First-principles data

ordered In0.75Ga0.25P (space group #8) by DFT-PBEsol -> E_f -0.24 eV atom⁻¹
AgSn2 intermetallic (space group #225), (111) facet, slab thickness = 11.8 Å by DFT-PBE -> vacuum work function 4.10 eV
Sn3Se2Te (space group #71), neutral vacant Sn site (site 2 of 2), 30-atom supercell, elemental reference states by PET-OMAD-S (machine-learned potential) -> ΔE_f 0.59 eV
hafnium tungsten titanium carbide Hf2WTiC4 (space group #12), (010) facet, slab thickness = 7.9 Å by DFT-PBEsol -> electronic DOS in a window of about ±0.2 eV centered on the Fermi energy 0.299 states/eV per atom
Sc2InGaO6 (space group P-3m1), (10-10) surface, 11.7 Å film by DFT-HSE06 -> conduction band minimum below the vacuum level 2.93 eV
NiTeSe (space group #156) by DFT-PBEsol -> a-axis lattice constant 3.697 Å, unit-cell edge length c 4.906 Å
tin molybdenum sulfide SnMoS4 (space group #187) by DFT (LDA) -> c11 200.2 GPa, c12 61.49 GPa, c13 15.37 GPa, c33 60.94 GPa, c44 -26.45 GPa
lanthanum manganese silicide LaMn2Si2 (space group #139), (101) facet, slab thickness = 3.7 Å by DFT-PBE -> electronic DOS in a window of about ±0.2 eV centered on the Fermi energy 0.836 states/eV per atom, spin polarization ratio near the Fermi energy 2.02 %, max. atomic spin moment m_s 3.023 μB
tantalum niobium nitride TaNb2N3 (space group #155), (10-10) facet, slab thickness = 5.9 Å by DFT-PBE -> avg. NN distance r_NN 2.118 Å, film thickness (nucleus to nucleus) 4.253 Å, shortest nearest-neighbor distance 2.046 Å
YPtGa3 intermetallic (space group #119), neutral antisite Pt on the Ga sublattice (5-fold site), 25-atom host supercell by DFT-r2SCAN -> mean radial shift ⟨Δr⟩ of the defect's first neighbours (negative if inward) 0.017 Å, largest host-atom relaxation distance 0.289 Å
ordered TaW0.5Mo0.5S4 (space group #1), substitutional Cl impurity at the S site (site 2 of 8), site fraction 1/16 by r2SCAN+D3(BJ) -> electronic DOS in a window of about ±0.4 eV centered on the Fermi energy 0.308 states/eV per atom
ordered CdS0.4Se0.4Te0.2 (space group #44), (100) facet, slab thickness = 6.4 Å by DFT-PBEsol -> calculated minimum direct energy gap 1.595 eV